Task: estimate the DFT (PBEsol) result for tetragonal Sr3Al2O6 (I4/mmm) (ε_biax = -1.2% in the (100) plane).
Answer: V/N 12.6 Å³ per atom